Computed values

At the DFT-PBE level, Ir2Pd [I4/mmm] shows a lattice constant a of 2.755 Å and a lattice constant c of 11.69 Å.
According to DFT-PBEsol, Zr2Ta3C5 [C2/m] has a lattice constant a of 10.61 Å, a lattice constant b of 3.201 Å, a lattice constant c of 7.851 Å and a β of the conventional cell of 119.6 °.
At the DFT-PBEsol level, Pt substituting for Ag (site 2 of 2) in Ag3In [Cmmm] (under +0.5% of biaxial strain in the (110) plane, 1 in 24) shows a lattice constant a of 5.787 Å, a lattice constant b of 5.881 Å, a lattice constant c of 4.159 Å, a mean distance from the doped site to its 12 nearest neighbours of 2.903 Å and a change in volume per atom of -0.619 %.
At the DFT-PBEsol level, MnCoPd3Pt3 [P-4m2] shows a lattice constant a of 3.841 Å and a lattice constant c of 7.665 Å.